First-principles data

Ge1 La1 Rh1(110) (No. 109), 12.2-Å-thick slab by HSE (remark: doubtful: it includes the strain energy of another functional's geometry) -> surface formation energy 1.08 J m⁻²
Fe1 Ni1(001) (No. 141), 12.4-Å-thick slab by r²SCAN -> surface formation energy 2.37 J m⁻²
Ni2 Se1 Y2(11-20) (No. 166), 7.8-Å-thick slab by PET-OMat-S (machine-learned potential) -> surface formation energy 1.19 J m⁻²
indium tungstate(100) (No. 60), 13.5-Å-thick slab by r²SCAN -> surface formation energy 0.39 J m⁻²
Al5 Co4 Ta1(110) (No. 123), 6.0-Å-thick slab by HSE (remark: doubtful: it includes the strain energy of another functional's geometry) -> surface formation energy 2.50 J m⁻²
Mg4 Pt5 Ti1(110) (No. 123), 6.2-Å-thick slab by r²SCAN -> surface formation energy 1.54 J m⁻²
MgMo4Ir5 (P4/mmm), (101) surface, 11.0 Å film by HSE (remark: doubtful: it includes the strain energy of another functional's geometry) -> surface formation energy 3.07 J m⁻²
CsCl-type ScAu(110), 9.5-Å-thick slab by GGA-PBEsol -> surface formation energy 1.28 J m⁻²
Ag2 Cu1(001) (No. 129), 11.1-Å-thick slab by HSE (remark: doubtful: it includes the strain energy of another functional's geometry) -> surface formation energy 0.83 J m⁻²
CaHf2Ir2 (I4/mmm), (100) surface, 8.8 Å film by optB86b-vdW (remark: doubtful: it includes the strain energy of another functional's geometry) -> surface formation energy 1.77 J m⁻²
Co1 V7(100) (No. 139), 10.3-Å-thick slab by r²SCAN -> surface formation energy 2.81 J m⁻²
Ra2GeO4 (I4/mmm), (100) surface, 10.1 Å film by GGA-PBEsol -> surface formation energy 0.89 J m⁻²